Calculated properties

Calculations on Al(CH₃CH(CH₂)CH₃)3 adspecies on the (110) surface of Al/Co-terminated CoAl with rev-vdW-DF2 (remark: some starts fell apart, so it may be short-lived) yield a ΔZPVE on adsorption of -0.12 eV, a total net Bader charge summed over the adsorbate atoms of -0.08 e, an adsorption-induced work function shift Δφ for a surface area of 1.6 nm² per adsorbate of -0.50 eV and a highest unscaled harmonic adsorbate frequency ω_max of 3012 cm^-1.
Calculations on adsorbed CH₂CHCCH on Ir(211) with rev-vdW-DF2 yield a ΔZPVE on adsorption of 0.06 eV, a total net Bader charge summed over the adsorbate atoms of -0.42 e, an adsorption-induced work function shift Δφ for a surface area of 1.09 nm² per adsorbate of -0.57 eV and a highest unscaled harmonic adsorbate frequency ω_max of 3013 cm^-1.
With rev-vdW-DF2, we obtain for Zn(C₂H₅)(acac)* on Co(0001) (acac: acetylacetonate) (remark: a bond is so stretched that an adsorbate may be little more than its pieces; some starts fell apart, so it may be short-lived) a ΔZPVE on adsorption of -0.1 eV, a total net Bader charge summed over the adsorbate atoms of -0.86 e, an adsorption-induced work function shift Δφ for a surface area of 1.33 nm² per adsorbate of -0.71 eV and a highest unscaled harmonic adsorbate frequency ω_max of 3054 cm^-1.
With rev-vdW-DF2, we obtain for CH₃NCCH₂ on the Al-terminated (100) surface of RuAl a ΔZPVE on adsorption of 0.06 eV, a total net Bader charge summed over the adsorbate atoms of -1.64 e, an adsorption-induced work function shift Δφ for a surface area of 1.07 nm² per adsorbate of 0.10 eV and a highest unscaled harmonic adsorbate frequency ω_max of 3035 cm^-1.